A Ru atom (bonded to 8 C) of intact adsorbed RuCpEt(CO)2 on pristine ruthenium (0001) substrate (adsorption density 0.99 nm⁻²) was studied in r2SCAN on r2SCAN+rVV10 geometries (remark: at best metastable, as a reacted form is lower), where its Ru Bader charge (ground state) equals 0.64 e, its final-state Bader charge of Ru, including the core-hole charge equals 0.27 e and its screening electrons gained by the adsorbate with the core hole (Bader count, which overstates charge transfer) equals 0.97.